[DFT-r2SCAN] TiAlN2 in I41/amd, interstitial He, under 1 bar of He, if no compound forms (remark: not checked against measurements): base-10 logarithm of the solid solubility of helium at 100 °C in atoms per matrix atom = -77.8, base-10 logarithm of the solid solubility of helium at 400 °C in atoms per matrix atom = -46.0, base-10 logarithm of the solid solubility of helium at 800 °C in atoms per matrix atom = -31.3